We ran transition-state theory on r2SCAN+rVV10 on the reaction Mo(cht)(CO)3 → Mo(cht)(CO)2* + CO* (Mo(cht)(CO)3 = tricarbonyl(cycloheptatriene)molybdenum) at a full inhibitor layer of 3-hexyne (bound by hexyne → C6H9* + ½ H2; 3.4 per nm²), less one molecule per cell, on bare W(110) slab (A = 1.48 nm², P = 10 Pa) (remark: not checked against measurements; a spectator ligand has slipped on or left its metal; from a constrained structure, not a true saddle; the rate leaves out the wait in a deeper state, so may be far too fast; the top may be a constrained point on the way into the layer; with estimated vibrations) and found that its log10 kr (reverse reaction, kr in s⁻¹) at 250 °C is -11.8.
We ran transition-state theory on optB88-vdW//r2SCAN+rVV10 on the reaction Ru(EtCp)2 → C14H17Ru* + H* (by C-H scission, on the surface's metal atoms; Ru(EtCp)2 = bis(ethylcyclopentadienyl)ruthenium) at a full inhibitor layer of 1,3-dimethylimidazol-2-ylidene (bound by IMe → C5H7N2* + ½ H2; 3.4 per nm²), less one molecule per cell, on bare TiN(100) (1.78 nm² cell, gas at 10 Pa) (remark: not checked against measurements; a higher saddle may lie on the way; an unconfirmed saddle; other bonds change too; with estimated vibrations) and found that its log10 kr (reverse reaction, kr in s⁻¹) at 250 °C is 5.4.